First-principles data

bimolecular gas-phase exchange ZrF$_4$ + SiCl$_4$ → ZrClF$_3$ + SiCl$_3$F | transition-state theory with Eckart tunneling on ωB97M-V//ωB97X-D3(BJ) (remark: not checked against measurements; part of the path wasn't followed, so the barrier may be higher) | log10 of the rate constant in cm³ molecule⁻¹ s⁻¹ (100 °C, high-pressure limit) -21.1 | log10 of the rate constant in cm³ molecule⁻¹ s⁻¹ (200 °C, high-pressure limit) -19.7 | log10 of the rate constant in cm³ molecule⁻¹ s⁻¹ (300 °C, high-pressure limit) -18.8 | log10 of the rate constant in cm³ molecule⁻¹ s⁻¹ (400 °C, high-pressure limit) -18.1
cubic BN, pair made of a Mg atom occupying a B lattice site and a B vacancy, charge -1, spin 1/2, about C1 symmetry, nucleus: Mg with 4 N at 1.86 to 1.97 Å, part of the defect, 2.81 Å from the atom with the most spin | DD-PBE0 on HSE06 geometries (remark: the ground state is unsure) | quadrupole coupling eQVzz/h of ²⁵Mg 11.3 MHz | net spin on the atom (in its Voronoi cell) -0.001 electrons